r2SCAN meta-GGA run on Ni₃Pd₂Sb₆ (#156) finished: volume per atom = 20 Å3/atom
r2SCAN meta-GGA run on ScMg₂Al₂₀ (#38) finished: volume per atom = 17 Å3/atom
r2SCAN+rVV10 run on CsTlF2 (P21/m) finished: volume per atom = 24 Å3/atom
GGA-PBE run on CsLa6Bi3 (I4/mmm) finished: calculated band gap = 0.0 eV
learned potential, on a structure that it relaxed and DFT didn't run on fluorite-type PtIn₂, (111) surface plane finished: COOH adsorption energy from relaxation with a machine-learned potential = -0.43 eV, HCOO adsorption energy from relaxation with a machine-learned potential = -0.89 eV, adsorption energy difference E_ads(COOH) − E_ads(HCOO) from MLIP relaxations = 0.46 eV
r2SCAN meta-GGA run on CaMg2F6 (Pnma) finished: calculated smallest direct band-gap energy Eg,dir = 8.25 eV
HSE06+D3 run on Hg4Se3S5O28 (P1) finished: volume per atom = 14 Å3/atom
r2SCAN+rVV10 run on Th₂H(NH₂)N₂ (#8) finished: crystallographic density Dx = 8.30 g/cm^3, cohesive energy of the solid = 5.47 eV/atom
r2SCAN run on GaAs grown in a hydrogen ambient (10^−1 bar, 500 °C, anion share 0.5) with Be at a doping level of 10^16.4 cm⁻³ and given a post-growth anneal at 400 °C (remark: an upper limit) finished: log10 of the compensating charge density in cm⁻³ = 12
HSE06 hybrid DFT run on ordered Na₀.₂₅Li₀.₇₅H (#221) finished: calculated smallest direct band-gap energy Eg,dir = 4.50 eV
r2SCAN meta-GGA run on LaMgNi₄ (#216) finished: crystallographic density Dx = 7.45 g/cm^3, E_hull (compound itself excluded from the hull) = -11 meV atom⁻¹, cohesive energy of the solid = 4.28 eV/atom, DOS at EF = 0.63 per eV per atom
r2SCAN+rVV10 run on KPdPtGe₂ (#107) finished: crystallographic density Dx = 7.94 g/cm^3, cohesive energy of the solid = 4.22 eV/atom, DOS at EF = 0.41 per eV per atom
RPBE run on HoHfN₂ (#123), (110) surface plane finished: ΔE_N (RPBE) = 0.65 eV
r2SCAN meta-GGA run on orthorhombic WB, (130) surface plane finished: vacuum work function = 4.8 eV
a learned potential, on a structure that the potential relaxed and DFT didn't run on Ti₃Ta₂Cu₂C₃ (#160) finished: volume of the MLFF-optimized structure without DFT optimization = 12.64 Å3/atom, E_f (MLIP energy and geometry, not DFT-relaxed) = -0.569 eV/atom, MLP-predicted formation energy with respect to competing phases for a structure relaxed by the MLP only, without DFT = 60 meV atom⁻¹
RPBE harmonic vibrations run on Cu₃Rh/Rh/Ir(111) slab strained by +1% and held at 250 °C finished: CO–metal stretching vibration frequency in the atop geometry = 481 cm^-1, vibrational frequency of the C–O stretch of CO on the atop site = 2008 cm^-1